* otherwise clean Si0.5Ge0.5(001)-2×1, strained to the lattice of Si (−2.0%), reaction AsH2* → AsH* + H* (decomposition of an adsorbed fragment; the group's H moves to a surface Si atom that is two bonds from its site, and its As atom bonds to a surface Ge atom that is two bonds from its site) at the two atoms of one dimer (Si-AsH2 and Si-H), 2.36 nm² cell: RPBE//r²SCAN+rVV10 (remark: r2SCAN+rVV10 missed its lab check on barriers; a state with two lone dangling bonds may have a lower, spin-polarized form; one random arrangement of the alloy; the reference surface relaxed to a lower form) reverse barrier 0.49 eV
* (101)-oriented alpha-cristobalite SiO2 with a silanol number of 4.9 OH/nm2 (all single silanols), reaction O-Zr(C5H5)(NMe2)2* + H2 → O-ZrH(C5H5)(NMe2)* + HNMe2 (co-reactant's ligand exchange; following O-H* + ZrCp(NMe2)3 → O-Zr(C5H5)(NMe2)2* + HNMe2; the grafted Zr is bonded to one O of the surface), slab area 1.63 nm² per cell: HSE06-D3(BJ)//r²SCAN+rVV10 with a ωB97M-V cluster correction (remark: r2SCAN+rVV10 missed its lab check on barriers; other bonds change too) reverse barrier (from the adsorbed products) 1.24 eV
* an O vacancy near the interface of SiO2 on Si0.75Ge0.25(001) strained to Si, 5.7 Å into the amorphous SiO2 from interface 1, total charge 0, reaction: Si-Si + HCl → Si-Cl + H-Si: r²SCAN+rVV10 (remark: one path at one site in one model; an end point may not be fully relaxed; may include a change elsewhere in the stack; more than one step, with one saddle converged; not checked against measurements) reverse barrier 2.64 eV
* a regular O atom near the interface of GeO2 on Ge(001), 0.6 Å into the amorphous GeO2 from interface 1, total charge +1, reaction: H in a bond of the channel → H on the interface's O: HSE06 (remark: one path at one site in one model; an end point may not be fully relaxed; more than one step, with one saddle converged; not checked against measurements) reverse barrier 2.12 eV
* dangling bond on an As atom back-bonded to two Ga atoms close to the As-terminated GaAs(001)/Al2O3 interface, 0.7 Å into the GaAs from interface 1, the upper As-terminated (001) face of GaAs against Al2O3, total charge 0, reaction: among the atoms of As-H + HF, a step that breaks As-H and F-H and forms As-As and H-H: RPBE (remark: one path at one site in one model; a more direct path may be much lower; a doubtful saddle; no saddle lies above both ends; not checked against measurements) reverse barrier 1.50 eV
* otherwise H-terminated Si(001)-(2×1) with nonrebonded SB steps, reaction GaCl3(g) → GaCl2* + Cl* (dissociative adsorption) at two neighbouring atoms of a step's edge (bare Si and bare Si), periodic surface cell, 4.73 nm²: HSE06-D3(BJ)//r²SCAN+rVV10 (remark: r2SCAN+rVV10 missed its lab check on barriers; a barrierless path may exist; a higher saddle may lie on the way; a spin crossing wasn't calculated; the saddle covers only a later part of the step; the saddle covers only part of the step) reverse barrier 0.46 eV
* bare wz-ZnO(10-10) surface, reaction Zr(NMe2)4 → Zr(NMe2)3* + NMe2* (dissociative adsorption), periodic surface cell, 1.34 nm²: rev-vdW-DF2//r²SCAN+rVV10 (remark: r2SCAN+rVV10 missed its lab check on barriers; a higher saddle may lie on the way; crowded by its periodic images; the saddle covers only a later part of the step; the saddle covers only part of the step) reverse barrier 0.08 eV
* Ge(100)-(2×1) surface with every surface dimer terminated by one Br per atom, etch step (*Ge)2(*GeBr)GeBr + F(g) → (*Ge)2GeBrF + *GeBr• (F• breaking the Ge-Ge dimer bond), 1.28 nm^2 surface supercell: RPBE//r²SCAN+rVV10 (remark: r2SCAN+rVV10 missed its lab check on barriers; a barrierless path may exist; any barrier to the etchant's arrival is left out; its electronic state is in doubt; semilocal DFT tends to lower or remove radicals' barriers; the saddle covers only a later part of the step; the saddle covers only part of the step) reverse barrier 0.07 eV
* hydroxylated rutile SnO2(110) with 4.7 terminal OH and 4.7 μ-OH per nm², reaction O-ZnMe* + H2O → O-Zn(OH)* + CH4 (co-reactant's ligand exchange; following O-H* + ZnMe2 → O-ZnMe* + CH4; the grafted Zn is bonded to one O and one OH of the surface), periodic surface cell, 1.29 nm²: r²SCAN+rVV10 (remark: this method missed its lab check on barriers; other bonds change too; sensitive to the slab's thickness) reverse barrier (from the adsorbed products) 1.44 eV
* a Si dangling bond (backed by two C and one O) near the interface of SiO2 on 3C-SiC(001), 0.8 Å into the 3C-SiC from interface 1, total charge 0, reaction: Si• + H2O → Si-OH + H: HISS (remark: one path at one site in one model; the bonds that change differ from those named; a higher saddle may be missing; the products have a lower arrangement; not checked against measurements) reverse barrier 0.95 eV
* near-interface trivalent germanium (two Ge back bonds, one O back bond), Al2O3 on Ge(001), 0.3 Å into the Ge from interface 2, the lower (001) face of Ge against Al2O3, total charge 0, reaction: Ge-H + HF → Ge-F + H2: HSE06 (remark: one path at one site in one model; the products have a lower arrangement; not checked against measurements) reverse barrier 0.65 eV
* SiO2 on Si0.5Ge0.5(001) coherently strained to Si, Si dangling bond (backed by two Si and one Ge, a centre of the Pb family) near the interface, 0.9 Å into the Si0.5Ge0.5 from interface 1, total charge 0, reaction: Si• + NH3 → Si-NH2 + H: HISS (remark: one path at one site in one model; the bonds that change differ from those named; the released atom ends up bonded, not free; may include a change elsewhere in the stack; the products have a lower arrangement; not checked against measurements) reverse barrier 0.80 eV